Computed values

Task: estimate the PBEsol result for Ni2CuAl [P2/m].
Answer: volume 11.3 A^3/atom

Task: estimate the r2SCAN result for hexagonal Bi2SnHf6 [P-62c] (remark: doubtful: a label or description may not fit the structure that was computed).
Answer: energy per atom referenced to the P-62m-ordered phase with 50% unlike pairs 34.94 meV/atom

Q: What does r2SCAN give for Ag2Cu5 [R-3m]?
A: The mass density is 9.516 g cm⁻³, the mean nearest-neighbour (NN) spacing is 2.554 Å, the cell length a is 2.681 Å, the c is 44.85 Å and the shortest Ag–X distance (X any atom) is 2.681 Å.

Q: What does AK13 give for triclinic arsenic sulfoiodide [P-1]?
A: The directional harmonic mean hole mass ⟨1/mh*⟩⁻¹ is 1.076 m0.

Q: What does PBEsol give for NdMg2La [Fm-3m] (remark: not the ground state)?
A: The density of states N(E) averaged over approximately EF ± 0.2 eV is 4.979 states/eV per atom, the avg. Fermi velocity vF is 0.652 10⁵ m/s, the spin polarization near EF is 78.74 % and the largest local spin magnetic moment μ_spin is 3.224 Bohr magnetons.

Q: What does r2SCANh give for tetragonal HfCa2GeO6 [I4/m]?
A: The calculated band gap is 5.96 eV.

Q: What does r2SCAN give for NiO [R-3m] (+1.5% uniaxial strain along [1-100]) (remark: doubtful)?
A: The directional harmonic mean hole mass ⟨1/mh*⟩⁻¹ is 1.082 m0.
When unstrained NiO (rocksalt, Fm-3m) is measured, the hole mass is 6 m_e.

Task: estimate the WC result for monoclinic ordered Hf0.5Ti0.5TaO4 [P2/m].
Answer: density of states N(E) averaged over approximately EF ± 0.4 eV 0.422 states/eV per atom, spin polarization near EF 39.40 % and largest local spin magnetic moment μ_spin 0.695 Bohr magnetons

Task: estimate the PET-OMat-S (machine-learned potential) result for orthorhombic ordered Hf2.5Zr0.5CP [Amm2] (ε_biax = +3% in the (100) plane).
Answer: volume 16.8 A^3/atom

Q: What does HSE06 give for monoclinic bismuth phosphide [C2/m] (at 0.5 GPa)?
A: The density of states N(E) averaged over approximately EF ± 0.2 eV is 0.176 states/eV per atom.

Q: What does PBE+U give for orthorhombic Co2ScK3O6 [Pnnm]?
A: The volume is 17.4 A^3/atom.

Task: estimate the PET-OMat-S (machine-learned potential) result for Ba4Pd4Li3AuZn4 [R3m] (remark: without LO-TO splitting).
Answer: top zone-centre optical mode 332 1/cm

Q: What does HSE06 give for Cs2SI2Br4 [I4/mmm]?
A: The volume is 38.7 A^3/atom.

Task: estimate the AM05 result for tetragonal ZnAuY4 [P4/mmm] (ε_biax = +2.4% in the (001) plane).
Answer: density of states N(E) averaged over approximately EF ± 0.2 eV 1.448 states/eV per atom

Q: What does HSE06 give for VCr7 [P4/mmm]?
A: The volume is 11.3 A^3/atom.

Q: What does HSE06 give for BaPbHgO2Cl2 [Cm]?
A: The calculated band gap is 4.03 eV.